Computed values

According to PBEsol, Mn substituting for Mg in Mg2VO4 (Fd-3m) (1 in 8) has a lattice parameter a of 8.338 angstrom, a mean distance between the dopant and its 6 nearest neighbours of 2.064 angstrom and a lattice volume change on a per-atom basis of 0.366 %.

According to r²SCAN, SrPtGa3 (I4mm) has a lattice parameter a of 4.373 angstrom, a lattice constant c of 10.68 angstrom, a ρ of 7.998 g/cm3, an average nearest-neighbor distance of 2.671 angstrom and a closest atom–atom distance of 2.502 angstrom.

At the HSE06 level, Zn23CdS4Se20 (R3) shows a lattice parameter a of 13.88 angstrom and a lattice constant c of 19.70 angstrom.

According to r²SCAN, an iron-on-copper substitution in stannite Cu2CdSnTe4 (dopant: Fe, 25%) has a lattice parameter a of 6.277 angstrom, a lattice constant c of 12.46 angstrom, a mean distance between the dopant and its 4 nearest neighbours of 2.622 angstrom and a lattice volume change on a per-atom basis of 1.436 %.